Relaxed structures from a DFT study of these cases:
- a C vacancy with added 3 H near the interface of SiO2 on the polar faces of 4H-SiC
- a C vacancy near the interface of SiO2 on the polar faces of 4H-SiC

They can include metastable forms and reference structures, such as a clean host or a free molecule. Learned potentials proposed many of the starting structures, and made any amorphous part.

A periodic cell (C90H11O63Si120, charge +2, net moment 1 μB), relaxed in r2SCAN:
284
Lattice="11.0972 0 0 -0.4268 11.089 0 -0.8096 0.6209 25.9901" pbc="T T T"
C 4.06 4.632 0.486
C 4.93 1.632 0.624
C 3.177 7.624 0.599
C 10.856 0.104 0.735
C 7.967 1.035 0.7
C 1.886 2.38 0.732
C 7.031 3.882 0.748
C 0.963 5.285 0.685
C 6.171 6.856 0.673
C 8.287 9.02 0.677
C 2.321 10.559 0.728
C 10.012 3.04 0.755
C 9.197 6.047 0.769
C 0.192 8.284 0.775
C 5.308 9.811 0.754
Si 2.761 5.864 1.149
Si 3.625 2.898 1.211
Si 7.034 10.318 1.241
Si 6.591 2.168 1.318
Si 5.739 5.129 1.271
Si 7.853 7.332 1.337
Si 4.883 8.084 1.306
Si 1.904 8.823 1.316
Si 4.034 11.041 1.332
Si 1.46 0.657 1.351
Si 0.595 3.566 1.363
Si 8.735 4.303 1.366
Si -0.22 6.603 1.427
Si 9.986 9.501 1.357
Si 9.636 1.355 1.47
C 3.621 2.896 3.137
C 2.75 5.843 3.099
C 1.472 0.665 3.233
C 6.603 2.143 3.205
C 0.617 3.605 3.237
C 8.739 4.353 3.237
C 5.734 5.107 3.17
C 7.886 7.31 3.214
C 4.886 8.062 3.189
C 1.907 8.802 3.204
C 10.008 9.516 3.239
C 7.044 10.303 3.162
C 4.04 11.028 3.212
C 9.609 1.381 3.306
C -0.219 6.566 3.268
Si 6.177 0.421 3.828
Si 3.187 1.174 3.826
Si 5.314 3.383 3.811
Si 2.337 4.127 3.79
Si 7.44 5.588 3.839
Si 4.453 6.335 3.803
Si 1.503 7.076 3.836
Si 6.594 8.568 3.818
Si 3.61 9.296 3.833
Si 0.215 1.89 3.902
Si 8.307 2.627 3.862
Si 10.445 4.838 3.877
Si 9.585 7.807 3.879
Si 0.626 10.027 3.863
Si 8.731 10.747 3.88
C 6.18 0.407 5.718
C 3.19 1.168 5.727
C 8.314 2.63 5.74
C 5.32 3.377 5.709
C 2.334 4.134 5.695
C 7.446 5.59 5.734
C 4.457 6.333 5.709
C 1.494 7.074 5.732
C 6.596 8.559 5.719
C 3.61 9.281 5.72
C 0.209 1.895 5.781
C 10.444 4.848 5.759
C 9.589 7.806 5.759
C 0.629 10.03 5.761
C 8.731 10.751 5.763
Si 6.606 2.134 6.323
Si 3.603 2.907 6.323
Si 5.734 5.101 6.348
Si 4.042 10.997 6.326
Si 1.493 0.668 6.392
Si 9.588 1.391 6.376
Si 0.644 3.627 6.37
Si 8.731 4.356 6.366
Si 2.763 5.843 6.365
Si -0.213 6.576 6.366
Si 7.87 7.322 6.356
Si 4.89 8.054 6.353
Si 1.913 8.796 6.377
Si 10.02 9.531 6.391
Si 7.023 10.272 6.38
C 6.604 2.122 8.202
C 3.599 2.916 8.204
C 5.73 5.102 8.242
C -0.21 6.585 8.245
C 7.868 7.33 8.234
C 4.043 10.982 8.205
C 1.497 0.677 8.294
C 9.584 1.389 8.255
C 0.651 3.63 8.258
C 8.729 4.35 8.252
C 2.758 5.846 8.267
C 4.893 8.052 8.252
C 1.916 8.803 8.275
C 10.022 9.539 8.278
C 7.022 10.275 8.281
Si 4.868 1.643 8.686
Si 6.987 3.839 8.834
Si 9.165 6.11 8.829
Si 7.876 0.915 8.905
Si 1.934 2.413 8.916
Si 10.047 3.104 8.851
Si 4.028 4.615 8.906
Si 1.055 5.352 8.91
Si 6.173 6.821 8.887
Si 3.193 7.568 8.911
Si 0.207 8.306 8.901
Si 8.309 9.043 8.903
Si 5.318 9.768 8.901
Si 2.359 10.53 8.902
Si -0.648 11.269 8.91
H 4.721 1.624 10.125
C 10.064 3.09 10.719
C 6.949 3.795 10.702
C 9.161 6.108 10.681
C 7.88 0.913 10.832
C 1.968 2.429 10.846
C 4.013 4.688 10.825
C 1.048 5.356 10.824
C 6.185 6.801 10.788
C 3.195 7.591 10.824
C 0.212 8.31 10.794
C 8.319 9.039 10.801
C 5.349 9.707 10.817
C 2.4 10.57 10.811
C -0.634 11.282 10.807
Si 8.735 4.343 11.119
Si 1.514 0.697 11.435
Si 5.763 5.087 11.413
Si -0.258 6.571 11.411
Si 7.891 7.293 11.403
Si 1.912 8.815 11.438
Si 10.032 9.549 11.413
H 5.455 0.939 11.487
Si 9.615 1.424 11.476
H 4.878 2.485 11.548
Si 0.61 3.641 11.478
Si 2.74 5.895 11.474
Si 4.917 8.009 11.478
Si 7.043 10.252 11.457
Si 6.726 2.165 11.601
Si 4.088 10.797 11.612
Si 3.521 3.114 11.67
C 8.724 4.327 12.845
C 1.485 0.687 13.286
C 5.805 5.073 13.294
C -0.291 6.542 13.31
C 7.899 7.268 13.297
C 1.877 8.806 13.31
C 10.02 9.563 13.28
C 7.021 10.273 13.343
C 0.555 3.637 13.426
C 2.766 5.872 13.386
C 4.916 8.045 13.424
C 9.588 1.452 13.452
C 6.625 2.168 13.479
C 4.016 10.948 13.486
C 3.541 2.969 13.588
Si 7.631 5.44 13.822
Si 8.376 2.887 13.947
Si 10.188 4.806 13.868
Si 1.407 7.088 13.927
Si 9.591 7.821 13.873
Si 0.616 10.054 13.913
Si 6.177 0.399 14.033
Si 3.153 1.151 14.016
Si 0.23 1.881 14.02
Si 5.343 3.429 14.042
Si 4.541 6.296 13.958
Si 6.66 8.516 13.989
Si 8.733 10.773 13.958
Si 2.201 4.232 14.126
Si 3.544 9.187 14.096
C 8.73 4.429 15.175
H 1.246 7.175 15.373
O 9.531 7.951 15.5
O 6.057 0.393 15.637
O 2.959 1.016 15.639
O 4.77 6.163 15.583
O 6.982 8.56 15.616
O 0.662 10.224 15.555
O 8.727 10.517 15.585
O 0.439 1.675 15.673
O 5.54 3.647 15.657
O 1.892 4.537 15.716
O 3.306 8.905 15.693
Si 8.477 9.008 16.165
Si 1.523 0.551 16.263
H 8.718 4.478 16.26
Si 5.16 4.931 16.58
H 10.419 1.81 17.143
Si 6.223 0.734 17.199
Si 2.352 5.143 17.162
O 2.408 6.756 17.16
Si 3.065 8.24 17.174
O 7.452 1.774 17.321
O 3.834 4.555 17.417
O 6.233 5.318 17.712
O 8.733 8.96 17.73
O 4.885 1.452 17.777
O 4.537 8.168 17.818
O 1.635 0.431 17.858
O 6.079 10.396 17.921
O 10.015 1.547 17.98
O 2.087 9.129 18.102
Si 8.597 2.163 18.397
O 1.469 4.571 18.385
O 8.7 3.787 18.514
O 8.936 6.486 18.714
Si 5.564 9.056 18.683
Si 8.376 7.987 18.971
Si 1.462 10.343 18.975
O 6.765 8.059 19.093
Si 4.552 2.212 19.177
O 2.986 2.589 19.303
Si 5.87 5.046 19.313
O 5.478 3.486 19.436
Si 8.694 5.08 19.496
Si 1.873 3.679 19.694
O 0.038 10.031 19.654
O 8.14 1.462 19.784
H 4.816 5.928 19.806
O 4.811 9.539 20.013
O 0.526 2.967 20.245
O 7.229 5.227 20.173
O 2.477 10.687 20.209
O 4.966 1.156 20.321
O 9.037 8.592 20.302
O 9.809 4.867 20.639
Si 4.034 10.763 20.698
Si 10.075 9.709 20.826
O 2.431 4.632 20.912
Si 8.652 1.177 21.283
Si -0.53 3.602 21.311
O 9.24 11.001 21.326
O 9.491 2.492 21.746
O 1.052 6.709 21.743
O -0.229 9.052 22.081
O 7.338 0.931 22.22
Si 1.635 5.255 22.181
O 4.498 10.661 22.25
O 0.383 4.241 22.52
Si 0.196 7.655 22.735
Si 5.614 11.517 23.065
O 9.96 6.811 23.178
O 2.51 5.53 23.522
O 5.23 1.567 23.846
O 1.136 7.923 24.038
O 8.823 4.462 24.082
O 4.1 3.703 24.201
O 3.947 8.18 24.248
O 2.614 1.589 24.345
O 9.775 2.03 24.302
O 5.086 5.982 24.295
O 6.7 8.227 24.262
O 2.403 10.118 24.314
O 8.714 10.367 24.311
O 6.157 10.639 24.304
O 0.003 11.225 24.308
Si 9.586 5.875 24.421
Si 3.677 5.179 24.582
Si 4.067 2.207 24.725
Si 2.448 8.56 24.731
Si 5.33 7.508 24.787
Si 7.323 9.663 24.806
Si 1.504 11.317 24.869
Si 9.639 11.617 24.854
Si 8.799 3.114 25.014
O 7.449 2.129 25.304
O -0.108 5.701 25.273
O 8.569 6.768 25.345
H 0.993 3.015 25.626
H 6.255 4.491 25.642
H -0.642 8.853 25.67
H 4.466 10.441 25.652

A periodic cell (C90H11O63Si120, charge +1), relaxed in r2SCAN:
284
Lattice="11.0972 0 0 -0.4268 11.089 0 -0.8096 0.6209 25.9901" pbc="T T T"
C 4.065 4.629 0.49
C 4.931 1.629 0.628
C 3.175 7.619 0.607
C 10.853 0.102 0.743
C 7.964 1.031 0.714
C 1.887 2.375 0.738
C 0.974 5.294 0.708
C 6.163 6.856 0.678
C 8.281 9.016 0.684
C 2.319 10.552 0.735
C 10.014 3.043 0.766
C 7.036 3.882 0.755
C 9.186 6.058 0.798
C 0.185 8.28 0.783
C 5.306 9.808 0.762
Si 2.756 5.848 1.145
Si 3.626 2.893 1.209
Si 7.038 10.311 1.243
Si 6.599 2.167 1.319
Si 5.743 5.124 1.27
Si 7.857 7.312 1.332
Si 4.882 8.076 1.307
Si 1.897 8.81 1.316
Si 4.035 11.034 1.334
Si 1.46 0.653 1.353
Si 0.605 3.571 1.359
Si 8.74 4.31 1.368
Si -0.223 6.577 1.416
Si 9.986 9.49 1.356
Si 9.637 1.355 1.471
C 3.62 2.893 3.141
C 2.752 5.84 3.104
C 1.47 0.661 3.238
C 6.6 2.143 3.211
C 0.617 3.602 3.242
C 8.739 4.35 3.245
C 5.734 5.105 3.174
C 7.879 7.311 3.22
C 4.884 8.061 3.194
C 1.905 8.797 3.208
C 10.004 9.513 3.243
C 7.04 10.301 3.169
C 4.037 11.026 3.217
C 9.607 1.379 3.31
C -0.22 6.564 3.274
Si 6.178 0.418 3.824
Si 3.186 1.17 3.822
Si 5.314 3.381 3.808
Si 2.337 4.124 3.787
Si 7.441 5.586 3.836
Si 4.452 6.331 3.799
Si 1.498 7.067 3.829
Si 6.596 8.562 3.814
Si 3.608 9.291 3.828
Si 0.214 1.888 3.899
Si 8.307 2.626 3.86
Si 10.447 4.837 3.873
Si 9.585 7.797 3.871
Si 0.623 10.02 3.858
Si 8.73 10.743 3.876
C 6.178 0.405 5.721
C 3.189 1.166 5.73
C 8.312 2.627 5.744
C 5.319 3.375 5.713
C 2.334 4.131 5.698
C 7.445 5.588 5.737
C 4.457 6.331 5.713
C 1.493 7.07 5.734
C 6.594 8.556 5.723
C 3.609 9.279 5.722
C 0.207 1.891 5.784
C 10.443 4.844 5.763
C 9.588 7.803 5.761
C 0.627 10.026 5.763
C 8.73 10.749 5.766
Si 6.604 2.131 6.319
Si 3.602 2.905 6.319
Si 5.733 5.1 6.343
Si 4.888 8.053 6.347
Si 4.04 10.995 6.32
Si 1.491 0.665 6.386
Si 9.586 1.388 6.371
Si 0.642 3.625 6.365
Si 8.73 4.354 6.361
Si 2.762 5.842 6.36
Si -0.215 6.575 6.359
Si 7.869 7.321 6.35
Si 1.911 8.793 6.37
Si 10.016 9.527 6.385
Si 7.021 10.269 6.374
C 6.602 2.12 8.205
C 3.598 2.912 8.207
C 5.73 5.099 8.244
C -0.211 6.582 8.245
C 7.867 7.327 8.235
C 4.042 10.979 8.205
C 1.496 0.674 8.295
C 9.583 1.386 8.256
C 0.65 3.626 8.259
C 8.729 4.347 8.254
C 2.757 5.843 8.268
C 4.892 8.049 8.254
C 1.915 8.8 8.276
C 10.02 9.536 8.278
C 7.021 10.273 8.282
Si 4.866 1.639 8.684
Si 10.046 3.101 8.847
Si 6.986 3.836 8.83
Si 9.164 6.108 8.825
Si 7.875 0.912 8.9
Si 1.933 2.41 8.911
Si 4.027 4.613 8.901
Si 1.054 5.349 8.904
Si 6.171 6.819 8.882
Si 3.192 7.565 8.906
Si 0.206 8.303 8.895
Si 8.308 9.041 8.898
Si 5.316 9.765 8.896
Si 2.357 10.527 8.897
Si -0.65 11.266 8.905
H 4.714 1.613 10.124
C 10.064 3.088 10.719
C 6.949 3.792 10.703
C 9.161 6.106 10.681
C 7.879 0.91 10.833
C 1.967 2.426 10.846
C 4.013 4.686 10.826
C 1.048 5.353 10.824
C 6.184 6.799 10.789
C 3.194 7.589 10.824
C 0.212 8.308 10.794
C 8.319 9.037 10.801
C 5.348 9.705 10.817
C 2.399 10.568 10.811
C -0.634 11.279 10.807
Si 8.735 4.34 11.115
Si 1.514 0.694 11.431
Si 5.763 5.084 11.409
Si -0.258 6.568 11.406
Si 7.891 7.291 11.398
Si 1.912 8.812 11.434
Si 10.032 9.546 11.408
H 5.457 0.937 11.488
Si 9.616 1.421 11.471
Si 0.61 3.638 11.473
Si 2.74 5.892 11.47
Si 4.916 8.007 11.473
Si 7.042 10.25 11.453
Si 6.725 2.163 11.596
H 4.879 2.483 11.551
Si 4.088 10.796 11.607
Si 3.52 3.112 11.665
C 8.724 4.325 12.843
C 1.485 0.684 13.285
C 5.805 5.071 13.293
C -0.291 6.539 13.309
C 7.899 7.266 13.296
C 1.877 8.803 13.31
C 10.019 9.56 13.279
C 7.021 10.27 13.343
C 0.555 3.634 13.426
C 2.766 5.87 13.386
C 4.916 8.043 13.424
C 9.588 1.449 13.452
C 6.626 2.166 13.478
C 4.016 10.946 13.485
C 3.541 2.966 13.588
Si 7.631 5.437 13.819
Si 8.377 2.884 13.944
Si 10.189 4.803 13.864
Si 1.407 7.085 13.923
Si 9.591 7.818 13.869
Si 0.616 10.051 13.911
Si 6.177 0.398 14.03
Si 3.152 1.149 14.013
Si 0.23 1.879 14.017
Si 5.342 3.426 14.038
Si 4.541 6.294 13.955
Si 6.66 8.514 13.985
Si 8.733 10.77 13.955
Si 2.202 4.229 14.123
Si 3.544 9.185 14.093
C 8.731 4.426 15.173
H 1.246 7.172 15.37
O 9.531 7.947 15.498
O 6.059 0.392 15.636
O 2.958 1.013 15.638
O 4.77 6.161 15.582
O 6.981 8.556 15.614
O 0.662 10.22 15.554
O 8.727 10.513 15.584
O 0.439 1.671 15.673
O 5.539 3.644 15.656
O 1.894 4.534 15.715
O 3.306 8.905 15.693
Si 8.477 9.003 16.162
Si 1.523 0.546 16.262
H 8.72 4.474 16.259
Si 5.161 4.928 16.577
H 10.413 1.808 17.134
Si 6.222 0.733 17.198
Si 2.353 5.14 17.159
O 2.41 6.754 17.158
Si 3.067 8.238 17.172
O 7.45 1.772 17.325
O 3.836 4.554 17.417
O 6.234 5.315 17.71
O 8.734 8.952 17.727
O 4.883 1.451 17.773
O 4.539 8.165 17.816
O 6.078 10.394 17.92
O 1.209 11.513 17.858
O 10.014 1.544 17.974
O 2.09 9.125 18.103
Si 8.598 2.158 18.402
O 1.47 4.57 18.382
O 8.699 3.782 18.518
O 8.935 6.48 18.715
Si 5.564 9.054 18.684
Si 8.377 7.983 18.972
Si 1.463 10.338 18.979
O 6.766 8.057 19.091
Si 4.549 2.208 19.175
O 2.985 2.589 19.298
Si 5.871 5.042 19.311
O 5.478 3.482 19.432
Si 8.696 5.074 19.502
Si 1.872 3.681 19.695
O 0.04 10.022 19.657
O 8.146 1.452 19.785
H 4.817 5.924 19.802
O 4.809 9.537 20.01
O 0.524 2.966 20.238
O 7.228 5.224 20.172
O 2.48 10.685 20.209
O 4.965 1.152 20.315
O 9.038 8.588 20.3
O 9.81 4.862 20.642
Si 4.037 10.761 20.705
Si 10.079 9.699 20.835
O 2.432 4.634 20.908
Si 8.654 1.169 21.289
Si -0.525 3.597 21.317
O 9.244 10.994 21.323
O 9.495 2.485 21.741
O 1.047 6.7 21.747
O -0.228 9.036 22.082
O 7.337 0.925 22.215
Si 1.641 5.252 22.189
O 4.506 10.66 22.25
O 0.396 4.227 22.516
Si 0.192 7.64 22.752
Si 5.618 11.518 23.078
O 9.96 6.799 23.19
O 2.522 5.528 23.517
O 5.225 1.574 23.836
O 1.139 7.913 24.044
O 8.831 4.457 24.084
O 4.092 3.699 24.202
O 2.618 1.578 24.347
O 9.776 2.029 24.305
O 5.086 5.981 24.296
O 3.94 8.174 24.251
O 6.683 8.24 24.256
O 2.393 10.11 24.315
O 8.71 10.37 24.314
O 6.161 10.648 24.314
O 0 11.226 24.313
Si 9.588 5.875 24.455
Si 3.68 5.176 24.595
Si 4.067 2.205 24.735
Si 2.446 8.555 24.747
Si 5.327 7.506 24.798
Si 7.322 9.661 24.82
Si 1.5 11.311 24.88
Si 9.635 11.619 24.866
Si 8.802 3.117 25.026
O 7.454 2.13 25.307
O -0.095 5.658 25.27
O 8.549 6.762 25.34
H 0.994 3.008 25.632
H 6.261 4.495 25.65
H -0.649 8.852 25.678
H 4.464 10.437 25.66

A periodic cell (C90H11O63Si120, charge +1), relaxed in r2SCAN:
284
Lattice="11.0972 0 0 -0.4268 11.089 0 -0.8096 0.6209 25.9901" pbc="T T T"
C 4.065 4.63 0.49
C 4.932 1.63 0.628
C 3.175 7.619 0.607
C 10.853 0.102 0.743
C 7.965 1.032 0.714
C 1.887 2.376 0.738
C 0.974 5.295 0.709
C 6.164 6.856 0.678
C 8.282 9.017 0.684
C 2.32 10.553 0.735
C 10.015 3.044 0.766
C 7.037 3.883 0.755
C 9.187 6.059 0.798
C 0.185 8.28 0.783
C 5.307 9.808 0.762
Si 2.757 5.849 1.145
Si 3.627 2.894 1.209
Si 7.039 10.312 1.243
Si 6.599 2.168 1.319
Si 5.743 5.125 1.269
Si 7.858 7.313 1.332
Si 4.883 8.077 1.307
Si 1.898 8.811 1.316
Si 4.036 11.035 1.334
Si 1.461 0.654 1.353
Si 0.606 3.572 1.359
Si 8.741 4.31 1.368
Si -0.222 6.578 1.416
Si 9.987 9.491 1.356
Si 9.637 1.356 1.471
C 3.621 2.894 3.141
C 2.753 5.84 3.104
C 1.471 0.662 3.238
C 6.601 2.144 3.211
C 0.618 3.602 3.242
C 8.739 4.351 3.245
C 5.734 5.106 3.174
C 7.88 7.311 3.22
C 4.885 8.061 3.194
C 1.905 8.798 3.209
C 10.005 9.514 3.244
C 7.041 10.302 3.169
C 4.038 11.026 3.217
C 9.608 1.379 3.31
C -0.219 6.565 3.274
Si 6.178 0.419 3.825
Si 3.187 1.171 3.822
Si 5.315 3.382 3.808
Si 2.338 4.125 3.787
Si 7.442 5.587 3.836
Si 4.452 6.332 3.799
Si 1.499 7.067 3.829
Si 6.596 8.563 3.814
Si 3.609 9.291 3.829
Si 0.215 1.889 3.899
Si 8.308 2.626 3.86
Si 10.447 4.838 3.873
Si 9.586 7.798 3.871
Si 0.623 10.021 3.858
Si 8.731 10.743 3.876
C 6.179 0.406 5.721
C 3.189 1.167 5.73
C 8.313 2.627 5.744
C 5.319 3.376 5.713
C 2.334 4.132 5.698
C 7.446 5.589 5.737
C 4.458 6.331 5.713
C 1.494 7.071 5.734
C 6.595 8.557 5.723
C 3.609 9.28 5.722
C 0.208 1.892 5.784
C 10.444 4.845 5.763
C 9.589 7.803 5.761
C 0.628 10.027 5.763
C 8.73 10.749 5.766
Si 6.604 2.132 6.319
Si 3.602 2.906 6.319
Si 5.734 5.101 6.343
Si 4.889 8.053 6.348
Si 4.041 10.996 6.321
Si 1.491 0.666 6.386
Si 9.587 1.389 6.371
Si 0.643 3.626 6.365
Si 8.73 4.354 6.361
Si 2.762 5.843 6.36
Si -0.214 6.575 6.359
Si 7.87 7.321 6.35
Si 1.912 8.794 6.37
Si 10.017 9.528 6.385
Si 7.022 10.27 6.374
C 6.602 2.12 8.205
C 3.599 2.913 8.206
C 5.73 5.1 8.244
C -0.211 6.583 8.245
C 7.868 7.328 8.235
C 4.042 10.98 8.206
C 1.496 0.674 8.295
C 9.583 1.387 8.256
C 0.651 3.627 8.259
C 8.729 4.348 8.255
C 2.758 5.844 8.268
C 4.892 8.05 8.254
C 1.915 8.801 8.276
C 10.021 9.537 8.278
C 7.022 10.274 8.282
Si 4.866 1.641 8.685
Si 10.047 3.102 8.847
Si 6.986 3.837 8.83
Si 9.165 6.109 8.825
Si 7.875 0.913 8.9
Si 1.933 2.41 8.911
Si 4.028 4.614 8.901
Si 1.054 5.35 8.904
Si 6.172 6.82 8.882
Si 3.192 7.566 8.906
Si 0.207 8.304 8.895
Si 8.309 9.041 8.898
Si 5.317 9.766 8.896
Si 2.358 10.528 8.897
Si -0.65 11.267 8.905
H 4.714 1.617 10.125
C 10.064 3.088 10.719
C 6.949 3.793 10.703
C 9.161 6.107 10.681
C 7.881 0.911 10.833
C 1.967 2.426 10.846
C 4.013 4.687 10.826
C 1.048 5.354 10.824
C 6.185 6.8 10.789
C 3.195 7.59 10.824
C 0.212 8.308 10.794
C 8.319 9.038 10.801
C 5.348 9.706 10.817
C 2.4 10.568 10.812
C -0.633 11.28 10.807
Si 8.735 4.341 11.115
Si 1.514 0.694 11.431
Si 5.763 5.085 11.409
Si -0.257 6.569 11.406
Si 7.891 7.291 11.398
Si 1.912 8.813 11.434
Si 10.032 9.547 11.408
H 5.458 0.938 11.489
Si 9.616 1.422 11.471
H 4.877 2.482 11.547
Si 0.61 3.639 11.473
Si 2.74 5.893 11.47
Si 4.917 8.008 11.474
Si 7.043 10.25 11.453
Si 6.727 2.163 11.597
Si 4.088 10.796 11.607
Si 3.52 3.112 11.665
C 8.724 4.326 12.843
C 1.486 0.685 13.285
C 5.806 5.072 13.293
C -0.291 6.54 13.309
C 7.899 7.266 13.296
C 1.877 8.804 13.31
C 10.02 9.561 13.28
C 7.022 10.271 13.343
C 0.555 3.635 13.426
C 2.767 5.87 13.386
C 4.916 8.044 13.424
C 9.589 1.45 13.453
C 6.626 2.167 13.477
C 4.016 10.947 13.485
C 3.542 2.967 13.588
Si 7.631 5.438 13.819
Si 8.377 2.885 13.944
Si 10.189 4.804 13.864
Si 1.407 7.086 13.923
Si 9.592 7.819 13.869
Si 0.616 10.051 13.911
Si 6.177 0.398 14.03
Si 3.153 1.149 14.014
Si 0.23 1.879 14.018
Si 5.343 3.427 14.038
Si 4.542 6.295 13.955
Si 6.661 8.514 13.985
Si 8.733 10.771 13.955
Si 2.202 4.23 14.123
Si 3.545 9.186 14.093
C 8.731 4.426 15.173
H 1.245 7.172 15.37
O 9.531 7.948 15.499
O 6.059 0.394 15.635
O 2.958 1.014 15.639
O 4.77 6.162 15.582
O 6.982 8.557 15.615
O 0.662 10.221 15.555
O 8.727 10.514 15.584
O 0.439 1.672 15.673
O 5.54 3.645 15.656
O 1.896 4.535 15.715
O 3.307 8.905 15.693
Si 8.477 9.004 16.162
Si 1.523 0.547 16.262
H 8.72 4.474 16.259
Si 5.162 4.929 16.577
H 10.415 1.81 17.135
Si 6.223 0.733 17.198
Si 2.354 5.141 17.159
O 2.41 6.754 17.159
Si 3.067 8.239 17.172
O 7.452 1.772 17.325
O 3.836 4.555 17.417
O 6.235 5.316 17.709
O 8.734 8.954 17.727
O 4.884 1.452 17.773
O 4.539 8.165 17.816
O 6.078 10.395 17.919
O 1.209 11.514 17.858
O 10.016 1.546 17.975
O 2.091 9.126 18.103
Si 8.599 2.159 18.402
O 1.47 4.569 18.381
O 8.7 3.783 18.517
O 8.936 6.482 18.715
Si 5.565 9.054 18.683
Si 8.378 7.984 18.972
Si 1.464 10.339 18.979
O 6.767 8.058 19.091
Si 4.551 2.209 19.175
O 2.987 2.591 19.299
Si 5.872 5.043 19.31
O 5.48 3.483 19.431
Si 8.698 5.075 19.501
Si 1.873 3.681 19.695
O 0.042 10.023 19.657
O 8.146 1.454 19.785
H 4.818 5.924 19.801
O 4.81 9.537 20.01
O 0.525 2.966 20.238
O 7.23 5.225 20.172
O 2.481 10.686 20.209
O 4.967 1.153 20.315
O 9.039 8.589 20.3
O 9.812 4.862 20.641
Si 4.038 10.762 20.704
Si 10.08 9.7 20.835
O 2.433 4.636 20.907
Si 8.655 1.17 21.289
Si -0.524 3.598 21.317
O 9.245 10.996 21.323
O 9.496 2.486 21.741
O 1.048 6.701 21.747
O -0.228 9.037 22.083
O 7.338 0.926 22.215
Si 1.642 5.253 22.189
O 4.507 10.661 22.25
O 0.397 4.228 22.516
Si 0.192 7.641 22.753
Si 5.618 11.519 23.078
O 9.961 6.8 23.19
O 2.523 5.529 23.517
O 5.226 1.576 23.835
O 1.139 7.914 24.044
O 8.832 4.458 24.084
O 4.093 3.699 24.202
O 2.618 1.579 24.347
O 9.777 2.03 24.305
O 5.087 5.981 24.296
O 3.941 8.174 24.251
O 6.683 8.241 24.256
O 2.394 10.111 24.315
O 8.711 10.371 24.314
O 6.161 10.649 24.314
O 0.001 11.226 24.312
Si 9.589 5.875 24.455
Si 3.68 5.177 24.595
Si 4.067 2.206 24.735
Si 2.446 8.555 24.747
Si 5.328 7.507 24.798
Si 7.322 9.661 24.82
Si 1.501 11.311 24.88
Si 9.636 11.619 24.866
Si 8.803 3.118 25.026
O 7.454 2.131 25.307
O -0.095 5.659 25.27
O 8.549 6.763 25.341
H 0.995 3.009 25.632
H 6.261 4.495 25.65
H -0.648 8.852 25.678
H 4.464 10.438 25.66
